Simulation summary

YMg3(AsO4)(SO4)3 in P-4m2, no. 115 was studied in r²SCAN, where its heat of formation equals -2.17 eV per atom. Within r²SCAN, hydrogen at an interstitial site (H_i) in La4Os12Ir3As49 in R3, no. 146 is found to have a V(host + one H atom) − V(host) of 4.7 Å3 and a change in total magnetic moment of the cell on adding one H atom of 0.00 μB. TlMg3In5Te12 in C2, no. 5 was studied in r2SCAN+rVV10, where its computed bandgap equals 1.28 eV. Within r²SCAN, Ac2CdAs4 in P21, no. 4 is found to have a volume per atom of 27.9 A^3/atom.